Simulation summary

Formula, Space group, System, Functional, Remark, net magnetization [Bohr magnetons per atom]
CsCrS2, "R-3m, rhombohedral", -, DFT (PBE), -, 0.75
Mo6CoAg, "Pm-3, cubic", (001) plane strained biaxially by +1.6%, r²SCAN+rVV10, -, 0.30
Co3InFeO6, "Cm, monoclinic", -, r2SCAN meta-GGA, -, 0.00
La3Fe5SiO14, "P3, trigonal", -, PBE+U, -, 0.22
CaMnGe2O7, "Ama2, orthorhombic", -, r2SCAN meta-GGA, -, 0.27
LiLaVAs2, "Pmmm, orthorhombic", "collinear AFM, moments changing sign from one (100) plane to the next", DFT (PBEsol), -, 0.00
Sr2TiRuO6, "P4/mmm, tetragonal", at 2 GPa, DFT (PBE), doubtful, 0.02
Co2NiAs, "I-4, tetragonal", -, DFT (PBE), -, 0.27
FeNbO2Se2, Cmmm, -, DFT (PBEsol), not the ground state, 0.62
AgCrTaO4, "P4322, tetragonal", -, r2SCAN meta-GGA, -, 0.00
ScRuFe2O6, "R3, rhombohedral", -, r2SCAN meta-GGA, -, 0.10
CrTiTaN3, "P-3m1, trigonal", -, LAK, -, 0.35